Computed values

Q: What does r2SCAN give for Ce2W9O27 [P2/m]?
A: The computed energy gap is 0.00 eV.

Task: estimate the r2SCAN+rVV10 result for Ca2MgN2 [I4/mmm].
Answer: crystal density 2.62 g/cc, cohesive energy per atom 4.01 eV atom⁻¹ and N(E_F) 0.015 per eV per atom

Task: estimate the r2SCAN result for WB4 [P6_3/mmc].
Answer: crystal density 9.13 g/cc, cohesive energy per atom 6.79 eV atom⁻¹ and N(E_F) 0.09 per eV per atom

Task: estimate the r2SCAN+U result for Na2W2O7 [I-4m2].
Answer: magnetic moment 0.00 μB/atom

Task: estimate the r2SCAN result for NiPS [P2_1/c].
Answer: crystal density 4.35 g/cc, energy above the convex hull of competing phases 28 meV atom⁻¹ and cohesive energy per atom 4.09 eV atom⁻¹

Task: estimate the r2SCAN result for NeTl2Ca3O4 [P-3m1].
Answer: crystal density 5.56 g/cc, energy above the convex hull of competing phases 9 meV atom⁻¹ and cohesive energy per atom 4.31 eV atom⁻¹

Q: What does r2SCAN+U+rVV10 give for KVWCl6 [P312]?
A: The magnetic moment is 0.00 μB/atom.

Q: What does r2SCAN+U give for CaMn2PdO6 [Cmmm]?
A: The highest magnetic moment on any atom is 2.73 μB, the saturation magnetisation μ_0M_s is 0.00 T and the ferromagnetic stabilization energy relative to the lowest competing magnetic order is -1.3 meV per magnetic atom.

Q: What does r2SCAN give for LiNi12B6 [R-3m]?
A: The magnetic moment is 0.00 μB/atom.

Task: estimate the HSE06 result for Zn2(NH2)Cl3 [C2].
Answer: computed energy gap 5.25 eV

Task: estimate the r2SCAN fit to orders, mean field result for perovskite SmTiO3.
Answer: mean-field estimate of the Curie point from J_ij fitted to spin-configuration energies 156 K

Q: What does r2SCAN give for L21 ScAu2In?
A: The crystal density is 12.02 g/cc, the energy above the convex hull of competing phases is 17 meV atom⁻¹, the cohesive energy per atom is 4.00 eV atom⁻¹ and the N(E_F) is 0.43 per eV per atom.